compound & functional & remark & log10 of the forward rate constant in s⁻¹ (200 °C, per site at unit coverages) & log10 of the forward rate constant in s⁻¹ (300 °C, per site at unit coverages) & log10 of the forward rate constant in s⁻¹ (400 °C, per site at unit coverages) & log10 of the backward rate constant in s⁻¹ (300 °C, per site at unit coverages) \\
\hline
the reaction cyclo[CH(O)CHCHCHCHCH]* + O* → cyclo[CCHCH(O)CHCHCH]* + OH* on Ir(111) & harmonic transition-state theory on optB88-vdW//rev-vdW-DF2 & the same calculation in rev-vdW-DF2 missed its lab check on barriers & -4.2 & -1.1 & 1.0 & 5.5 \\
surface reaction CHCHCHCHCH* + O* ⟶ CHCHCHCHC* + OH* on the Co(0001) slab & harmonic transition-state theory on RPBE//rev-vdW-DF2 & - & 2.8 & 4.7 & 6.0 & 5.1 \\